S6Sn2Zr, two-dimensional structure, -0.5% biaxial strain in its plane by PBE → mean distance to the closest neighbouring atom 2.578 Å, out-of-plane distance between the outermost atoms 2.995 Å, d_min(Zr–first shell) 2.572 Å, distance from zirconium to the furthest atom in its first coordination sphere 2.624 Å
rhombohedral Al4C3, +1.6% biaxial strain in the (0001) plane, other dimensions held by PBE (remark: doubtful) → electron band mass 0.35 mₑ
orthorhombic CHf3N3V (space group Amm2), spins alternating (001) planes by PBE → DOS within ~0.4 eV of E_F 0.381 states/eV per atom, highest spin moment of any atom 0.611 μ_B, energy relative to the ferromagnetically initialized configuration 4.03 meV per V atom
cubic Au2KRb (space group Fm-3m), -0.8% biaxial strain in the (001) plane by MACE-MPA-0 (machine-learned potential) (remark: without LO-TO splitting) → maximum zone-center phonon frequency (no LO-TO splitting) 98 cm-1
Sr2OCl2 (space group Cmmm), at 3 GPa by PBEsol → theoretical min. direct gap 3.676 eV
monoclinic S4TiZr (space group P21) by PBE → mean atomic volume 19.4 Å³/atom
wurtzite AlSb, +1% biaxial strain in the (11-20) plane, other dimensions held by AM05 → theoretical band-gap energy 1.01 eV [experimental value: unstrained AlSb (phase not stated): band gap 1.6 eV (indirect, conduction minimum at X)]
tetragonal O6SnSr2Ti (space group P4/mbm) by rigid-ion Morse (force field) → mean atomic volume 12.7 Å³/atom